Simulation summary

compound	space group	theory	result
ZrAgInSn intermetallic	Pmmm, no. 47	r2SCAN	cell volume per atom 21.0 Å³/atom
Cr6AlSn intermetallic	R-3, no. 148	r2SCAN	Cr-3d N(E_F) per eV per Cr atom 0.45; Al-3p N(E_F) per eV per Al atom 0.38; Sn-5s N(E_F) per eV per Sn atom 0.055; Sn-5p N(E_F) per eV per Sn atom 0.42
Sr3In2	C2/c	r2SCAN	Im ε_inter at ħω = 3 eV 5.6; Im ε_inter at ħω = 5 eV 4.5
Nb2NiRh intermetallic	P4/mmm, no. 123	r2SCAN	ε_1 at 633 nm -13; imaginary part of the dielectric function at 633 nm 33